compound; system; method; remark; quadrupole coupling C_Q of ¹¹⁵In [MHz]; field-gradient asymmetry η
amorphous indium zinc oxide with an atomic In:Zn ratio of 5:1; "In atom (bonded to 5 O; 3.63 Å from the defect) at interstitial H (charge -1; as a hydroxyl; nearest metals In at 2.6 Å, In at 3.0 Å, In at 3.0 Å, In at 3.3 Å and In at 3.3 Å)"; r2SCAN; "such values missed their lab check, which had only other elements; a learned potential made the glass; the structure isn't a minimum in HSE06; it may ionize in a larger cell; metals trap two of the electrons, and in HSE06 such forms are almost never as stable as charge +1; includes a lasting rearrangement of the glass"; 222; 0.35